We ran transition-state theory on r2SCAN+rVV10 (no better than guessing on published processes) on the initial uptake of bis(ethylcyclopentadienyl)ruthenium after the inhibitor 1,3-dimethylimidazol-2-ylidene (100 Pa; a full layer wherever it stays) on clean Ru(0001) compared with amorphous SiO₂ with an OH density of 4.1 nm⁻² (precursor at 10 Pa) (remark: this method missed its lab check on sticking probabilities; first steps on ideal surfaces, not a film's selectivity; one patch of a glass that a learned potential made; the slab has a lower form; this approach missed its lab check on selectivity; uptake on Ru(0001) is rough; uptake on SiO2 is rough) and found that its log10(R_Ru(0001)/R_SiO₂) for uptake at 250 °C is -2.7.